First-principles data

Calculations on the lead magnesium tin sulfide Pb2MgSn2S5 (#166) with r2SCAN+SOC yield a density of states within about 0.2 eV of the Fermi level of 0.030 states/eV per atom.